Calculated properties

Ru(0001), with a quarter layer of O in hcp hollows (2×2), surface Ru atom (bonded to O and 9 Ru, and to 2 C and Ru of the adsorbate; 1.0 Å below the adsorbate-free surface's top heavy atom; one of 3 alike) beside intact adsorbed tricarbonyl(2,3-dimethylbutadiene)ruthenium, coverage 0.99 per nm² by r²SCAN ΔSCF on r²SCAN+rVV10 geometries (remark: its lab check passed, but had no case like this; at best metastable, as a reacted form is lower) -> core-level Ru 3d5/2 binding energy (from the Fermi level, calibrated to one measured line) 280.19 eV, core-level Ru 3d5/2 binding-energy shift (relative to the substrate's own line) 0.20 eV, initial-state part of the Ru 3d5/2 shift (relative to the substrate's own line) 0.22 eV, final-state (screening) part of the Ru 3d5/2 shift (relative to the substrate's own line) -0.02 eV
H3PO4-mediated Ga–As bond scission in the GaAs model cluster Ga(OH)2(H2O)-AsH2 in water, 1 further explicit water, etchant at 1 mol/L, a path on which the metal first binds the new group by ωB97M-V/SMD//B3LYP-D4 (remark: this method missed its lab check; in ωB97M-V/SMD it lies below a neighboring minimum, so is no barrier from that side; includes the metal's uptake of water; the metal may hold too few waters) -> Gibbs energy of the third transition state relative to the separated reactants (Ga-As breaks, 25 °C) -15.8 kJ/mol
hydroxylated monoclinic-phase HfO2 (001), bridging OH site density 7.6 per nm², reaction O-H* + Hf(NEtMe)4 → O-Hf(NEtMe)3* + HNEtMe (first ligand exchange), A = 1.06 nm² per surface cell by ωB97M-V//r²SCAN+rVV10 (remark: not checked against measurements) -> reaction energy (from the separated reactants to the separated products) -2.16 eV, reaction energy (from the separated reactants to the separated products, at the best site found) -3.16 eV, reaction energy (from the separated reactants to the adsorbed products, before desorption) -3.03 eV, desorption energy of the gaseous product 0.87 eV
hydroxylated α-cristobalite SiO2(101) with 4.9 single silanols per nm², reaction O-SiMe3* + N2O → O-SiMe2(OMe)* + N2 (oxidant's insertion; following O-H* + SiMe3(NMe2) → O-SiMe3* + HNMe2; the grafted Si is bonded to one O of the surface), A = 1.63 nm² per surface cell by ωB97M-V//r²SCAN+rVV10 (remark: not checked against measurements) -> activation barrier (from the adsorbed state) 2.77 eV, transition-state energy (relative to the separated reactants) 2.45 eV, reverse barrier (from the adsorbed products) 6.22 eV, overall barrier (largest rise from any state to a later one, desorption included) 2.77 eV
Zr-O bond breaking by F⁻(aq) in ZrO2 modeled as a Zr(OH)2F-OZr(OH)3 cluster, with 3 extra explicit water molecules and 1 M etchant, route where the new group first attaches to the metal by PBE0-D3(BJ)/SMD//B3LYP-D4 (remark: this method missed its lab check; the change with temperature is unreliable; the metal has fewer neighbors than in many solids, so may react far more easily than its film; the metal may hold too few waters; ωB97M-V's barriers on metals are below measured ones; forms with a further bridge, which can be much lower, were left out) -> log10 of the Eyring rate per bond in s⁻¹ (80 °C, 1 mol/L of etchant) 5.2
amorphous In-Ga-Zn-O (In:Ga:Zn = 2:2:1), Ga atom (bonded to 4 O at 1.81 to 1.91 Å) (the higher in coupling of 2 such), pristine, quenched model 8 by LAK on r²SCAN geometries (remark: such values missed their lab check; a learned potential made the glass) -> quadrupole coupling C_Q of ⁷¹Ga 23.0 MHz
electron-impact ion-pair formation from gas-phase ClCN giving Cl⁺ and CN⁻, parent molecule: cyanogen chloride by r²SCAN-D4//ωB97X-D3(BJ) (remark: not checked against measurements) -> thermochemical threshold energy at 0 K 13.69 eV
amorphous In-Zn oxide (In:Zn = 1:3), In atom (neighbours O at 2.09, 2.09, 2.18, 2.20 and 2.22 Å; nearest metal Zn at 2.96 Å; 4.6 Å from the defect) at interstitial H (charge 0; as H on metal; nearest metals Zn at 1.6 Å, Zn at 1.7 Å, Zn at 2.8 Å, In at 2.9 Å and Zn at 3.4 Å) by LAK on r²SCAN geometries (remark: a learned potential made the glass; the structure isn't a minimum in HSE06; the isotropic part lacks core polarization; this form is never the stable one in HSE06) -> isotropic ¹¹⁵In hyperfine coupling -42.8 MHz, principal ¹¹⁵In hyperfine value (smallest in size) -42.1 MHz, principal ¹¹⁵In hyperfine value (middle in size) -42.5 MHz, principal ¹¹⁵In hyperfine value (largest in size) -43.8 MHz
Br-covered Si(100) at 6.8 Br atoms/nm², starting from the clean p(2×2) buckled-dimer surface, removal of one surface atom as SiBr4(g), surface area of 1.18 nm² per cell by r²SCAN+rVV10 (remark: not checked against measurements; an upper bound) -> removal energy (at the easiest site found, with any ligands taken from the surface) 6.25 eV
Pd atom occupying an Ru site in amorphous Ru50Ta50, averaged over sites by r²SCAN (remark: not checked against measurements; a learned potential made the glass; only 2 sites gave a value) -> substitution energy (against bulk Pd and bulk Ru) 0.02 eV
1,3-CHD/Ni(111), chd: 1,3-cyclohexadiene by rev-vdW-DF2 -> zero-point energy change on adsorption -0.04 eV, net Bader charge on the adsorbate -0.24 e, work function change on adsorption (one adsorbate per 0.85 nm²) -1.17 eV, highest harmonic wavenumber of the adsorbate 3026 cm-1
amorphous In-Ga-Zn-O (In:Ga:Zn = 1:4:1), Zn atom (bonded to 5 O at 1.92 to 2.25 Å), pristine, quenched model 2 by HSE06 on r²SCAN geometries (remark: such values missed their lab check; a learned potential made the glass; the sign means little, as η is near 1) -> quadrupole coupling C_Q of ⁶⁷Zn 12.4 MHz
amorphous In-Ga-Zn-O (In:Ga:Zn = 3:1:2), O atom (bonded to 2 In and 1 Ga at 1.83 to 2.11 Å), pristine, quenched model 5 by LAK on r²SCAN geometries (remark: such values missed their lab check; a learned potential made the glass) -> quadrupole coupling C_Q of ¹⁷O 4.23 MHz
clean Si(001)-2×1, reaction C2H2(g) → C2H2* (addition to dangling bonds; one C atom bonds to each site) at neighbouring atoms of two dimers in one row (bare Ge and bare Ge), 2.36 nm² cell by transition-state theory on r²SCAN+rVV10 (remark: this method missed its lab check on barriers; a state with two lone dangling bonds may have a lower, spin-polarized form) -> log10 of the rate constant of crossing the barrier in s⁻¹ (from the adsorbed state, 800 °C) 11.0, log10 of the rate constant of crossing the barrier in s⁻¹ (from the adsorbed state, 1000 °C) 11.1
amorphous InGaZnO4 (cooled at 3 K/ps), metal atom (of those within 4 Å) whose 1s level changes most at an O vacancy (charge +2) by LAK on r²SCAN geometries (remark: such values missed their lab check; a learned potential made the glass; some sites aren't minima in HSE06; some sites include a lasting rearrangement of the glass) -> size of the quadrupole coupling C_Q of ⁷¹Ga (mean over 6 sites where that is Ga) 36.1 MHz, size of the quadrupole coupling C_Q of ⁷¹Ga (lowest of 6 sites where that is Ga) 10.5 MHz, size of the quadrupole coupling C_Q of ⁷¹Ga (highest of 6 sites where that is Ga) 65.8 MHz, scatter (1σ) of the size of the quadrupole coupling C_Q of ⁷¹Ga (over 6 sites where that is Ga) 23.5 MHz
gas-phase reaction ZrI(NMe2)3 → ZrI(NMe2)2 + NMe2 by CCSD(T)//PBE0-D3(BJ) (remark: not checked against measurements) -> bond dissociation enthalpy at 298 K 390.2 kJ/mol
elementary step HF* → F* + H* on C/Mo(110) (C precoverage 11.6 nm⁻²), in-plane cell area 1.12 nm² by RPBE//rev-vdW-DF2 (remark: not checked against measurements; the surface itself rearranges; the layer rearranges into a lower form than its reference; an adsorbed state may be short-lived; the layer has a lower arrangement that the search missed; the search may have missed a lower arrangement of the layer; may include a further rebuilding of the surface) -> reaction energy (each species adsorbed separately) -1.71 eV
Cu vacancy on Al/Cu-terminated D513 Cu2Al3(11-20), ideal, unreconstructed surface by RPBE + transition-state theory with r²SCAN vibrations (remark: the same calculation in r2SCAN missed its lab check on pure metals' adatoms; this ideal face wouldn't be stable in equilibrium) -> log10 of the defect's own diffusion coefficient in cm²/s at 300 °C (across [001]) -9.8, log10 of the surface mass-transport diffusivity δD in cm³/s at 100 °C (across [001], stoichiometric crystal) -27.3, log10 of the surface mass-transport diffusivity δD in cm³/s at 300 °C (across [001], stoichiometric crystal) -20.8, log10 of the surface mass-transport diffusivity δD in cm³/s at 400 °C (across [001], stoichiometric crystal) -19.0
a-TiO2, one Ar atom, closest guest–host pair Ar···O at 2.40 Å, in one cell's bottleneck, bounded by a ring of 5 Ti plus 5 O and centred 1.46 Å from the nearest atom of the glass without the guest by rev-vdW-DF2 on r²SCAN+rVV10 geometries (remark: not checked against measurements; a learned potential made the glass; bonds of the glass change; a lower path may be missing) -> barrier to permeation (highest point of the easiest path through the glass, relative to the free gas) 4.30 eV, barrier to diffusion (highest point of the easiest path through the glass, relative to the lowest site) 3.09 eV
c-boron nitride, C substituting for B (C_B), minimum-energy configuration at every charge state by HSE06 (remark: not checked against measurements) -> isotropic principal value of the elastic dipole (positive if it expands the crystal) (charge +1, Fermi level at the valence band top) -3.1 eV
first intermediate in the aqueous cleavage of the Ge-Ge bond of Ge(GeH3)2F-GeH3 (a cluster model of germanium) by HF2⁻, 3 further explicit waters, etchant at 1 mol/L, associative path; at this point: adduct by B3LYP-D4/C-PCM -> Ge-Ge distance (bond to the leaving group) 2.441 Å
W (110), bare, (cyclopentadienyl)trimethoxohafnium adsorbed on a full inhibitor layer of acetylacetone (enol) (bound by Hacac → C5H7O2* + ½ H2; 2.7 per nm²), at a gas pressure of 10 Pa, in a 1.48 nm² simulation cell by transition-state theory on optB88-vdW//r²SCAN+rVV10 (remark: not checked against measurements; with estimated vibrations) -> log10 of the equilibrium fractional coverage by the intact molecule, ignoring reactions (250 °C) -7.8
gas-phase dissociative electron attachment e⁻ + YCl2(SMe) → YCl(SMe) + Cl⁻ by CCSD(T)//ωB97X-D3(BJ) (remark: not checked against measurements) -> thermochemical threshold energy at 0 K 1.86 eV
β-ZrF4(100), reaction Zr(NH3)2* + 4 F* → Zr vacancy + ZrF4(NH3)2(g) at a top Zr atom (originally bonded to 6 F), 1.54 nm² cell by rev-vdW-DF2//r²SCAN+rVV10 (remark: not checked against measurements) -> desorption energy of the etch product 3.30 eV